Computed values

formula; symmetry; theory; result
K2SrZrSe4; P2/m; r2SCAN+rVV10; "electron density of states mass 1.1 m_e; effective density of conduction states at 300 K 3e+19 per cm³; distance to the next conduction band 1.05 eV; hole mass 0.59 m_e; hole density of states mass 0.78 m_e; effective density of valence states at 300 K 1.7e+19 per cm³"
LaLuCu2O2S2; P4mm; r2SCAN; "electron density of states mass 0.39 m_e; effective density of conduction states at 300 K 6.1e+18 per cm³; distance to the next conduction band 0.26 eV; hole mass 1.2 m_e; hole density of states mass 2.6 m_e; effective density of valence states at 300 K 1e+20 per cm³"
Cs2K2HgBi2; R-3m; r2SCAN+rVV10; "electron density of states mass 0.26 m_e; effective density of conduction states at 300 K 3.4e+18 per cm³; distance to the next conduction band 1.43 eV; hole mass 1.4 m_e; hole density of states mass 3.6 m_e; effective density of valence states at 300 K 1.7e+20 per cm³"
HgV4Cl8; C2/m; r2SCAN+U; "electron density of states mass 7.3 m_e; effective density of conduction states at 300 K 5e+20 per cm³; distance to the next conduction band of its spin 0.01 eV; hole mass 1.3 m_e; hole density of states mass 5.0 m_e; effective density of valence states at 300 K 2.8e+20 per cm³"
RhF3; R-3c; r2SCAN; "electron density of states mass 9.1 m_e; effective density of conduction states at 300 K 6.9e+20 per cm³; distance to the next conduction band 0.16 eV; hole mass 3.5 m_e; hole density of states mass 3.2 m_e; effective density of valence states at 300 K 1.4e+20 per cm³"
C4H6ClCuN10; P2/c; r2SCAN+rVV10; "electron density of states mass 7.1 m_e; effective density of conduction states at 300 K 4.7e+20 per cm³; distance to the next conduction band 0.00 eV; hole mass 5.2 m_e; hole density of states mass 11 m_e; effective density of valence states at 300 K 9.6e+20 per cm³"
CsAsP2O8; R-3; r2SCAN; "electron density of states mass 1.4 m_e; effective density of conduction states at 300 K 4.1e+19 per cm³; distance to the next conduction band 2.95 eV; hole mass 3.6 m_e; hole density of states mass 6.2 m_e; effective density of valence states at 300 K 3.9e+20 per cm³"
Ba9As4S15; R3m; r2SCAN+rVV10; "electron density of states mass 2.7 m_e; effective density of conduction states at 300 K 1.1e+20 per cm³; distance to the next conduction band 0.41 eV; hole mass 3.3 m_e; hole density of states mass 4.3 m_e; effective density of valence states at 300 K 2.2e+20 per cm³"